With DFT-LDA, we obtain for chalcopyrite copper aluminum ditelluride a calculated band gap of 0.99 eV. Measurements on it find a band gap of 2.06 eV (approximate).
With DFT (PBEsol), we obtain for Hg6MgTe7 in R3m (uniaxial strain ε = -1.6% along [0001]) a calculated band gap of 0.00 eV.
Calculations on CsLuTeSe in R3m with HSEsol yield a calculated band gap of 2.02 eV.
Calculations on Zn4PdCu2 in I4/mmm with DFT-LDA yield a calculated band gap of 0.00 eV.
Calculations on SrSnO3 in Pm-3m (at 10 GPa) with r2SCAN meta-GGA yield a calculated band gap of 2.95 eV. Experiment gives SrSnO3 (Pnma) at ambient pressure a band gap of 3.93 eV.
Calculations on NiPd2Sc3 in P4/mmm (-3% strain along [110], no Poisson relaxation) with OFR2 yield a calculated band gap of 0.00 eV.
With HSE06 hybrid DFT, we obtain for Ga2Co3Ge in Cmmm (strained +3.6% in shear between [100] and [001]) a calculated band gap of 0.00 eV.
Calculations on Sn2ZrS3Se3 in P3m1 (+0.5% biaxial strain parallel to (0001)) with DD-r²SCANH yield a calculated band gap of 1.51 eV.
Calculations on AuAgCl6 in P312 (+3.38% shear strain between [0001] and [1-100]) with HSE06 hybrid DFT yield a calculated band gap of 0.81 eV.
With BLYP, we obtain for CuLa3Ge3 in Imm2 a calculated band gap of 0.00 eV.
With LDA (VWN), we obtain for TaHf3N in Pm-3m a calculated band gap of 0.00 eV.
With DFT (PBEsol), we obtain for B2AsSb in P-4m2 (strained +3% in shear between [100] and [001]) a calculated band gap of 0.65 eV.
Calculations on W2NbIr in Ama2 with HSE06 hybrid DFT yield a calculated band gap of 0.00 eV.
Calculations on Ge2SSe3 in Cm with GLLB-SC yield a calculated band gap of 2.33 eV.
With HSE06 hybrid DFT, we obtain for Al3InP2As2 in R3m (-1% biaxial strain parallel to (0001)) a calculated band gap of 1.89 eV.
Calculations on Ti2PtPdGa2 in P-6m2 with r2SCAN meta-GGA yield a calculated band gap of 0.00 eV.
Calculations on V2BC in Amm2 (constrained to the Ti2BC lattice) with HSE06 hybrid DFT yield a calculated band gap of 0.00 eV.
With HSE06 hybrid DFT, we obtain for L12 PtFe3 in Pm-3m (-1.2% biaxial strain parallel to (110)) a calculated band gap of 0.00 eV.
Calculations on cadmium diarsenide in I4122 (-2.25% strain along [110], no Poisson relaxation) with DFT (PBEsol) yield a calculated band gap of 0.22 eV. Measurements on unstrained CdAs2 (I4122) find a band gap of 1.0 eV (approximate value, crystalline).
Calculations on PdPt2Fe3 in P4/mmm with DFT-LDA yield a calculated band gap of 0.00 eV.
Calculations on HfAl2N2 in R-3m (constrained to the Sc2HfN2 lattice) with DFT-LDA yield a calculated band gap of 0.00 eV.
Calculations on Al4In3As7 in R3m with vdW-DF-cx yield a calculated band gap of 0.62 eV.
With DSH, we obtain for ZnNaRbS2 in C2/c a calculated band gap of 4.54 eV.
With r²SCAN50, we obtain for BaP3 in C2/m (+2% biaxial strain parallel to (100)) a calculated band gap of 3.22 eV.